Calculated properties

r2SCAN predicts that Cu4Ag2GaSn [Amm2] (+2% biaxial strain in the (010) plane, other dimensions held) has an average DOS within approximately ±0.2 eV of the Fermi level of 0.264 states/eV per atom, a strain energy per atom of 8.681 meV atom⁻¹ and an average in-plane stress (tensile positive) of 4.430 GPa.
PBE gives TaVC₂ [P4/mmm] an average DOS within approximately ±0.2 eV of the Fermi level of 0.516 states/eV per atom, an avg. Fermi velocity vF of 5.096 10⁵ m/s, a modulus of rigidity (Hill average) of 207.8 GPa, a modulus of elasticity (Hill average) of 508.8 GPa, a C11 of 574.3 GPa and a C12 of 217.5 GPa.
PBE+D3(BJ) gives rock-salt LuS [Fm-3m] (-2% biaxial strain in the (110) plane) (remark: doubtful: the k-mesh, or the interpolation on it, may be too coarse) an average DOS within approximately ±0.2 eV of the Fermi level of 0.384 states/eV per atom and an avg. Fermi velocity vF of 9.679 10⁵ m/s.
PBE predicts that manganese [Im3̄m] (remark: not the ground state) has an average DOS within approximately ±0.2 eV of the Fermi level of 2.057 states/eV per atom, an avg. Fermi velocity vF of 2.616 10⁵ m/s, a spin polarisation of the electronic states near the Fermi level of 52.02 %, a modulus of rigidity (Hill average) of 57.60 GPa, a modulus of elasticity (Hill average) of 160.5 GPa and a C11 of 265.6 GPa. As measured, Mn (I-43m) has a shear modulus of 76.5 GPa and a Young's modulus of 195 GPa.
SCAN predicts that TaTiC₂ [P4/mmm] has an average DOS within approximately ±0.2 eV of the Fermi level of 0.278 states/eV per atom and an avg. Fermi velocity vF of 7.438 10⁵ m/s.
PBE predicts that bcc Fe [Im-3m] has an average DOS within approximately ±0.2 eV of the Fermi level of 0.961 states/eV per atom, an avg. Fermi velocity vF of 3.966 10⁵ m/s, a spin polarisation of the electronic states near the Fermi level of 47.90 % and a maximum site-projected spin moment of 2.205 Bohr magnetons. Measurements on Fe (Im-3m) find an ordered moment of 2.2 μB (for Fe, polarized neutron diffraction).
LAK gives Hg2AsF [P-6m2] (+1.5% biaxial strain in the (0001) plane, other dimensions held) an average DOS within approximately ±0.2 eV of the Fermi level of 0.273 states/eV per atom and an avg. Fermi velocity vF of 6.087 10⁵ m/s.
PBE gives molybdenum monoarsenide [I4₁md] an average DOS within approximately ±0.2 eV of the Fermi level of 0.687 states/eV per atom and an avg. Fermi velocity vF of 3.524 10⁵ m/s.
PBE gives Hf₄WN₅ [I4/mmm] (remark: doubtful) an average DOS within approximately ±0.2 eV of the Fermi level of 0.352 states/eV per atom.
WC gives KCuVN₂ [P4̄m2] an average DOS within approximately ±0.2 eV of the Fermi level of 0.384 states/eV per atom, a spin polarisation of the electronic states near the Fermi level of 45.17 % and a maximum site-projected spin moment of 0.685 Bohr magnetons.
AM05 gives Zr₂CuAuIn [Cmmm] an average DOS within approximately ±0.2 eV of the Fermi level of 0.646 states/eV per atom.
SCAN gives Pb2SbVO6 [Pmm2] an average DOS within approximately ±0.2 eV of the Fermi level of 0.149 states/eV per atom, a spin polarisation of the electronic states near the Fermi level of 68.72 % and a maximum site-projected spin moment of 1.286 Bohr magnetons.
PBE gives lanthanum hexaboride [Pm3̄m] an average DOS within approximately ±0.2 eV of the Fermi level of 0.117 states/eV per atom.
PBEsol gives ordered AuIn₀.₅Ga₀.₅O₂ [C2/m] an average DOS within approximately ±0.2 eV of the Fermi level of 0.143 states/eV per atom.
LDA gives CoNi₃CuAl₅ [P4mm] an average DOS within approximately ±0.2 eV of the Fermi level of 0.421 states/eV per atom, a spin polarisation of the electronic states near the Fermi level of 4.76 % and a maximum site-projected spin moment of 0.330 Bohr magnetons.
rev-vdW-DF2 predicts that TiTaAlC [P-3m1] (+1.5% biaxial strain in the (0001) plane) has an average DOS within approximately ±0.2 eV of the Fermi level of 0.286 states/eV per atom.
rev-vdW-DF2 gives VCoNiSi [I4̄m2] (at 16 GPa) (remark: doubtful) an average DOS within approximately ±0.2 eV of the Fermi level of 0.647 states/eV per atom.
PBEsol gives Fe₂IrNi [P2/m] (remark: not the ground state) an average DOS within approximately ±0.2 eV of the Fermi level of 1.237 states/eV per atom, an avg. Fermi velocity vF of 2.618 10⁵ m/s, a spin polarisation of the electronic states near the Fermi level of -0.14 % and a maximum site-projected spin moment of 2.561 Bohr magnetons.
PBE+U gives MoPF [P6̄m2] an average DOS within approximately ±0.2 eV of the Fermi level of 1.048 states/eV per atom.
rev-vdW-DF2 gives MnAsTe₃ [C2/m] an average DOS within approximately ±0.2 eV of the Fermi level of 0.548 states/eV per atom and a maximum site-projected spin moment of 2.658 Bohr magnetons.
LAK gives HfWO4 [P4/mmm] an average DOS within approximately ±0.2 eV of the Fermi level of 0.747 states/eV per atom.
PBE gives Pd [Fm-3m] an average DOS within approximately ±0.2 eV of the Fermi level of 2.230 states/eV per atom, an avg. Fermi velocity vF of 2.758 10⁵ m/s, a modulus of rigidity (Hill average) of 43.10 GPa, a modulus of elasticity (Hill average) of 119.1 GPa, a C11 of 200.5 GPa and a C12 of 151.7 GPa. Experiment gives it a shear modulus of 43 GPa (polycrystal, 298 K, coarse-grained, ultrasonic), a Young's modulus of 112 GPa (in tension), a C11 of 222.13 GPa (single crystal, 293 K, ultrasonic) and a C12 of 176 GPa (cubic, single crystal).
LDA predicts that ScSn₃Ge₄ [Pm3̄m] (remark: doubtful) has an average DOS within approximately ±0.2 eV of the Fermi level of 0.595 states/eV per atom.
r2SCAN gives TiWTaC₃ [P3m1] (-1.5% biaxial strain in the (0001) plane, other dimensions held) an average DOS within approximately ±0.2 eV of the Fermi level of 0.319 states/eV per atom.
PBEsol gives gray tin (tin) an average DOS within approximately ±0.2 eV of the Fermi level of 0.065 states/eV per atom, a modulus of rigidity (Hill average) of 22.18 GPa, a modulus of elasticity (Hill average) of 56.65 GPa, a C11 of 63.19 GPa, a C12 of 32.00 GPa and a C44 of 28.08 GPa. Measurements on it find a C11 of 69 GPa (cubic, single crystal), a C12 of 29 GPa (diamond) and a C44 of 36.2 GPa (gray tin, 300 K). Measurements on Sn (β, I41/amd) find a shear modulus of 18 GPa and a Young's modulus of 50 GPa.
r2SCAN gives ordered NiP₀.₅As₀.₅ [C2/m] (+1.6% biaxial strain in the (100) plane) an average DOS within approximately ±0.2 eV of the Fermi level of 0.424 states/eV per atom.
PBEsol gives Bi [Fm-3m] an average DOS within approximately ±0.2 eV of the Fermi level of 0.719 states/eV per atom, an avg. Fermi velocity vF of 12.68 10⁵ m/s and an energy difference ΔE with respect to the C2/m phase of 111.2 meV atom⁻¹.
SCAN gives MoHfP₂ [P3̄m1] an average DOS within approximately ±0.2 eV of the Fermi level of 0.373 states/eV per atom.
PBE predicts that body-centered cubic niobium (-1.5% biaxial strain in the (001) plane) has an average DOS within approximately ±0.2 eV of the Fermi level of 1.513 states/eV per atom, an avg. Fermi velocity vF of 5.556 10⁵ m/s, a strain energy per atom of 6.345 meV atom⁻¹ and an average in-plane stress (tensile positive) of -3.719 GPa.
PBE+SOC gives In₂Ag₃Sn₂ [C2/m] (+0.75% shear strain between [100] and [010]) an average DOS within approximately ±0.2 eV of the Fermi level of 0.339 states/eV per atom, a strain energy per atom of 0.010 meV atom⁻¹ and a τ of 0.041 GPa.
PBE gives Tl₂PBr [P4/mmm] an average DOS within approximately ±0.2 eV of the Fermi level of 0.408 states/eV per atom and an avg. Fermi velocity vF of 6.534 10⁵ m/s.
PBE predicts that Hf₂CN [R3̄m] has an average DOS within approximately ±0.2 eV of the Fermi level of 0.227 states/eV per atom and an avg. Fermi velocity vF of 8.931 10⁵ m/s.